Calculated properties

amorphous InGaZnO4 (cooled at 270 K/ps), 16 non-hydroxyl O atoms (those within 4 Å of the defect) at an O vacancy holding two H (charge +2; as one H on metal and a hydroxyl; the missing O was bonded to 2 In and 2 Zn; nearest metals Zn at 1.7 Å, Zn at 1.9 Å, In at 2.9 Å, In at 3.4 Å and Ga at 3.5 Å) by r2SCAN meta-GGA (remark: not checked against measurements; a learned potential made the glass; includes a lasting rearrangement of the glass; without the cell's charged background, about 0.2 eV higher per unit of positive charge) -> mean initial-state O 1s binding-energy shift (relative to the same atoms without the defect) 0.05 eV